| compound | space group | method | electron work function [eV] |
|---|---|---|---|
| NbMoB(001) surface | Cmcm | r2SCAN | 3.76 |